Calculated properties

We ran HSE06 hybrid DFT on a neutral Ga-on-P antisite (site 7 of 7) in Ga6Al2P7Sb (P1) (32-atom cell) and found that its calculated width of the largest electronic gap close to EF is 0.850 eV and its calculated electronic gap between occupied and empty levels is 0.000 eV.
We ran DFT-LDA on PtSbAs (P213) (remark: doubtful: it includes the strain energy of another functional's geometry) and found that its formation energy from the elements is -0.5 eV/atom.
When a Cu-on-Al substitution (Cu_Al) in AlAs (aluminum arsenide) (1 of 16 replaced) is calculated with TASK (remark: doubtful: the moment doesn't fit the electron count, so bands are partly filled on this k-mesh), the total spin magnetic moment of the cell is 0.876 Bohr magnetons and the maximum local spin moment is 0.221 Bohr magnetons.
We ran evGW0+BSE on Ba4C2N4Br2ICl (P1) and found that its EB of the lowest-lying direct exciton is 0.997 eV and its n at 589 nm including e–h interaction is 1.919.
When a (110)-oriented Hf2TaRu surface (P4/mmm) (slab thickness = 4.5 Å) is calculated with DFT (PBEsol), the calculated band gap Eg is 0.0 eV.
We ran HSE06 hybrid DFT on Nb2ZrVB3 (Cm) and found that its longitudinal sound velocity vl (polycrystalline) is 7.201 km/s, its isotropic aggregate VS is 4.175 km/s and its θD from the mean sound velocity is 580.2 K.
We ran r2SCAN meta-GGA on Si substituting for Ge (9-fold site) in ScNi6Ge4 (P-6m2) (1 in 12) and found that its D(E) averaged from about 0.4 eV below to about 0.4 eV above EF is 0.487 states/eV per atom.
When a neutral Sc vacancy (next to 2 In and 10 Sc) in Sc7In (Fm-3m) (32-atom cell) is calculated with HSE06 hybrid DFT, the D(E) averaged from about 0.4 eV below to about 0.4 eV above EF is 0.907 states/eV per atom.
When Zr6C3O2 (C2/m) is calculated with HSE12s, the V/N is 14 A^3/atom.
When an Al-on-Pt substitution (Al_Pt) in Sc4RhPt2Pd (R-3m) (1 of 8 replaced) is calculated with DFT (PBEsol), the D(E) averaged from about 0.4 eV below to about 0.4 eV above EF is 0.608 states/eV per atom.
When a (10-10) surface slab of La6In2Sb (approximately 8 Å thick, indexed in the ordered unit cell, with Ga on the outermost In sites) is calculated with r2SCAN meta-GGA, the work function Φ is 2.9 eV.
We ran r2SCAN meta-GGA on a neutral O interstitial defect (O_i) in Y10Sn3As3 (P-62m) (32-atom supercell) and found that its maximum displacement of a host atom from its unrelaxed position is 0.154 Å.